Simulation summary

[DD-r2SCAN] beta-Ga2O3 (C2/m), pair made of carbon substituting for oxygen and a hydrogen interstitial defect, at the O site with 3 Ga neighbors (average distance 1.91 Å), spin moment 1 μB in the 0 charge state and 0 μB in the -1 charge state (remark: one charge is never the lowest (negative U); the host also self-traps holes; such values missed their lab check): FWHM at 0 K of the luminescence from hole capture by a centre of charge -1 = 0.55 eV
[HSE06 on r2SCAN geometries] SnO2 (P42/mnm) with Se on 3.12% of the O sites (1.7×10²¹ cm⁻³), periodic array of neutral dopants, at the undoped r2SCAN lattice, site symmetry m, no spin-orbit coupling (remark: not checked against measurements; another form is close in energy, and other methods may prefer it): calculated ε̄ − EV of the second-lowest in-gap impurity band = 1.07 eV, calculated lower band edge of the next-to-lowest impurity band in the gap, above EV = 1.03 eV, calculated E_top of the second-lowest in-gap impurity band − E_VBM = 1.10 eV, fractional occupancy of the second-lowest impurity band within the band gap = 100 %, percentage of the second-lowest gap impurity band residing on the Se atom = 49 %, localization on the atoms neighbouring Se of the second-lowest in-gap impurity band = 6 %
[transition-state theory on r2SCAN+rVV10] amorphous WO3, reaction W-O + HF → W-F + H-O of one molecule with one W-O bond, at one 1.93 Å bond picked as typical, with the attacked W bonded to 6 O, and the leaving O to 2 W at an angle of 109° to the bond (remark: not checked against measurements; a learned potential made the glass; its cells are open ones, with large voids; may be several orders of magnitude too high; the search is unsure in glasses with a metal; the attacked bond doesn't fully break; no tunnelling or back reaction): log10 of the rate constant in s⁻¹ from the pre-reaction complex at 25 °C = -1.0, decadic logarithm of the rate in s⁻¹, normalised per bond, with the dissolved molecules in equilibrium with 1 bar of gas at 25 °C = -1.0
[HSE06-D3(BJ)//r2SCAN+rVV10] 3/4-ML F-covered GaN(0001) (ML = one F per top Ga), reaction Ga(OCH3)* + F* + Si(CH3)3(OCH3)(g) → Ga(OCH3)2* + SiF(CH3)3(g) at a top Ga atom (originally bonded to 3 N and 3 F), in-plane supercell area: 1.40 nm2 (remark: not checked against measurements; the polar slab has an unscreened field): ΔE_uptake of the ligand = -0.74 eV
[r2SCAN-D4//ωB97X-D3(BJ)] gas-phase dissociative ionization e⁻ + BMe2(OPh) → BMe(OPh) + CH3⁺ + 2 e⁻ (remark: not checked against measurements): thermodynamic threshold (T = 0 K) = 14.25 eV
[LDA on rescaled PBEsol geometries] Ir (Fm-3m), (7 5 -1) face, stepped surface with (110) terraces, unreconstructed (remark: not checked against measurements): WF = 5.31 eV
[DFT (PBEsol)] low-cristobalite SiO2(101) (single-silanol coverage: 4.9 nm⁻²), band of the antisymmetric C-H stretch of CH3 bonded to Ga (4 modes per cell) at the reacting site after the step Hf-O-H* + GaMe3 → Hf-O-GaMe2* + CH4 (earlier: HfCl4 binds at O-H and loses Cl as HCl, then H2O replaces the grafted group's Cl with OH, releasing HCl (three times)), slab model with a cell area of 1.6 nm² (remark: not checked against measurements; the product may have lower forms; rough, from few k-points): IR intensity per cell summed over both in-plane directions = 23 km/mol
[r2SCAN meta-GGA] amorphous ternary oxide containing indium and zinc in a mole ratio of 1 to 1, O atom (bonded to 1 In and 3 Zn; to 1 In and 2 Zn without the defect; 3.88 Å from the defect) at interstitial H (charge -1; as a hydroxyl; nearest metals Zn at 2.3 Å, In at 2.5 Å, Zn at 2.5 Å, Zn at 2.7 Å and In at 3.0 Å) (remark: such values missed their lab check; a learned potential made the glass; it may ionize in a larger cell; metals trap two of the electrons, and in HSE06 such forms are almost never as stable as charge +1; includes a lasting rearrangement of the glass): ¹⁷O C_Q = -3.70 MHz, quadrupolar asymmetry parameter ηQ = 0.85